Calculated properties

According to r²SCAN, the radium strontium vanadium oxide Ra2SrV2O8 (R3m, rhombohedral) has a heat of formation of -3.07 eV atom⁻¹. According to r2SCAN+U, the sodium cobalt chromium oxide Na4CoCr3O8 (C2/m, monoclinic) has a heat of formation of -2.08 eV atom⁻¹.